Computed values

According to ωB97M-V//ωB97X-D3(BJ), the Au(N2) + Cl⁻ channel of DEA to gaseous AuCl(N2) (remark: not checked against measurements; a ligand is only loosely held, with no true bond) has a reaction threshold energy from thermochemistry at 0 K of 0.45 eV.

At the PBE0-D3(BJ) level, the gas-phase reaction PtMe2(cod) + SiH4 → PtHMe(cod) + SiH3Me (cod: 1,5-cyclooctadiene) (remark: not checked against measurements) shows a heat of reaction at 298 K (ΔH, negative if exothermic) of -36.4 kJ mol⁻¹ and an entropy of reaction at 298 K and 1 bar of 24 J/(mol K).

According to ωB97M-V//ωB97X-D3(BJ), gaseous ZrCl(NMe2)⁻ (doublet, anion of: chloro(dimethylamido)zirconium) has a quartet-state electronic energy with respect to the doublet state of 0.45 eV.

At the hybrid DFT (HSE06) level, Mg on Zn's site next to interstitial O in InGaZnO4 in P2/m (with its cations ordered, in its lowest form at each charge) (remark: the supercell may bias an open shell's anisotropy; not checked against measurements) shows a formation enthalpy change ΔH_f of the defect (q = +1, E_F = E_VBM) at -1.5% hydrostatic volumetric strain of 177 meV, a formation enthalpy change ΔH_f of the defect (q = +1, E_F = E_VBM) at +1.5% hydrostatic volumetric strain of -177 meV, a change in defect formation energy at -2% biaxial strain in the (001) plane for charge state +1, with the Fermi level at the VBM of 7 meV, a change in defect formation energy at +2% biaxial strain in the (001) plane for charge state +1, with the Fermi level at the VBM of -1 meV, a strain-induced shift in formation energy for charge state q = +1 with E_F at the valence band maximum, uniaxial stress along [100], ε = -1% of 11 meV and a strain-induced shift in formation energy for charge state q = +1 with E_F at the valence band maximum, uniaxial stress along [100], ε = +1% of -13 meV.